r2SCAN with HSE06 band edges gives O vacancy in monoclinic RbTaO3 (C2/m) (site 4i at 0.12 0 0.45) a zero-phonon energy for hole capture at a centre of charge +1 of 3.73 eV, a relaxation energy for hole capture in charge state +1 of 1.32 eV, a mean phonon energy ħω for hole capture at q = +1 of 55 meV, a lower-bound Huang-Rhys factor for capture of a hole by the defect with charge +1 of 24.0, a classical barrier for nonradiative hole capture in charge state +1 of 1.09 eV and a free-to-bound emission peak (radiative hole capture, initial q = +1) of 2.40 eV.